Computed values

## Cd4ZnS4Se (Imm2)
DFT-HSE06 results
calculated smallest direct gap: 1.978 eV

## Ga7AlN5P3 (Pm), neutral Ga vacancy (site 1 of 7), 32-atom cell, from the pure elements
DFT-PBEsol results
formation energy: 3.68 eV

## Sr2PdAuIn4 (Amm2)
DFT-PBEsol results
density of states within about 0.2 eV of the Fermi level: 0.415 states/eV per atom
shear modulus (Hill average): 26.04 GPa
Young's modulus (Hill average): 67.35 GPa
Poisson's ratio (Hill average): 0.293
longitudinal speed of sound in a polycrystal: 3.342 km/s
transverse speed of sound in a polycrystal: 1.807 km/s

## Hg2TeO4 (P2/c)
rev-vdW-DF2 results
remark: doubtful
hole mass (harmonic mean over directions): 0.719 m_e

## LaCrP2O8 (P-3), point defect Ge_P, 1 in 6
DFT-r2SCAN results
net spin moment of the cell: 8 μB
largest spin moment on one atom: 2.370 μB

## BeCdSe2(100) slab (Pmn2_1), 9.7 Å film
DFT-HSE06 results
ionization potential: 6.39 eV

## HfTi2VO8 (Cm), neutral O vacancy (site 3 of 8), 36-atom cell
DFT-HSE06 results
mean outward shift of the defect site's first shell of neighbours: 0.434 Å
largest shift of a host atom: 0.463 Å

## Fe6BGe2 (P-62m), point defect V_Ge^{0}, 27-atom cell
vdW-DF-cx results
density of states within about 0.4 eV of the Fermi level: 0.761 states/eV per atom
spin polarisation near the Fermi level: -31.58 %
net spin moment of the cell: 37.15 μB
largest spin moment on one atom: 2.322 μB

## MgCd3S2Se2 (R3m), neutral Cd vacancy (next to 4 Se), 32-atom cell, from the pure elements
r2SCAN+D4 results
remark: doubtful: it includes the strain energy of another functional's geometry
formation energy: 3.85 eV

## Ba2TiNbO6 (Fm-3m), point defect V_Ba^{0}, 40-atom cell, from the pure elements
DFT-PBEsol results
formation energy: 3.96 eV

## LaCo2SiP (I4mm)
PBEsol+DMFT results
largest lasting moment of a d shell in the paramagnet: 0.366 μB
largest instantaneous moment of a d shell: 1.407 μB
mass enhancement of the quasiparticles: 1.639

## PdAl5 (I4/mcm), point defect In_Pd, 1 in 8
DFT-r2SCAN results
density of states within about 0.4 eV of the Fermi level: 0.248 states/eV per atom